{"compound": "diniobium pentoxide", "space_group": "P2_1/m", "method": "r²SCAN+rVV10", "mean electron effective mass [electron masses]": 1.20, "experimental value": "Nb2O5 (phase not stated): electron mass = 3 m_e (density-of-states)"}